According to transition-state theory on optB88-vdW//r2SCAN+rVV10 (no better than guessing on published processes), the initial uptake of TaCl5 after the inhibitor aniline (100 Pa; a layer with a one-molecule gap in each cell wherever it stays) on clean Cu(111) vs. SiOCH modelled as methylated a-SiO$_{2}$ with 2.8 Si-CH$_{3}$/nm² and 1.4 OH/nm² (precursor partial pressure 10 Pa) (remark: r2SCAN+rVV10 missed its lab check on sticking probabilities; first steps on ideal surfaces, not a film's selectivity; one patch of a glass that a learned potential made; the limits are for a further step that takes 1 s or no time; the slab may have a lower form; this approach missed its lab check on selectivity; uptake on SiOCH is rough) has a lower limit of log10 of the uptake-rate ratio Cu(111)/SiOCH at 250 °C of -4.2, a lower limit of log10 of the uptake-rate ratio Cu(111)/SiOCH at 400 °C of -6.0, a lower limit of log10 of the uptake-rate ratio Cu(111)/SiOCH at 550 °C of -7.1, an upper limit of the log10 uptake-rate ratio Cu(111)/SiOCH at 250 °C of 0.6, an upper limit of the log10 uptake-rate ratio Cu(111)/SiOCH at 400 °C of 1.3 and an upper limit of the log10 uptake-rate ratio Cu(111)/SiOCH at 550 °C of 1.6.